{"compound": "MgCo2O3", "space_group": "P3m1", "system": "at 16 GPa", "method": "DFT (PBEsol)", "unit cell dimension a [Å]": 3.120, "length of lattice vector c [Å]": 7.174, "mass per unit volume [g/cm^3]": 5.220, "average nearest-neighbor distance [Å]": 1.861, "average Co-site bond length (4 nearest neighbors) [Å]": 1.871}
{"compound": "ZrHf2S4Se2", "system": "2D slab, uniaxial strain of +0.8% parallel to the shortest primitive vector", "method": "DFT (r2SCAN)", "unit cell dimension a [Å]": 3.732, "b [Å]": 19.17, "average nearest-neighbor distance [Å]": 2.570, "vertical height h between the lowest and highest atoms [Å]": 3.151, "shortest bond length from S to its first coordination sphere [Å]": 2.535, "distance from S to its farthest first-shell neighbor [Å]": 2.576}
{"compound": "monoclinic lithium tantalum niobium oxide Li2TaNbO6", "space_group": "C2, #5", "method": "DFT-LDA", "unit cell dimension a [Å]": 4.992, "b [Å]": 9.522, "length of lattice vector c [Å]": 4.932, "mass per unit volume [g/cm^3]": 5.587, "average nearest-neighbor distance [Å]": 1.970}
{"compound": "cubic rubidium thallium iron fluoride Rb2TlFeF6", "space_group": "Fm-3m, #225", "method": "PBE+U", "unit cell dimension a [Å]": 9.232}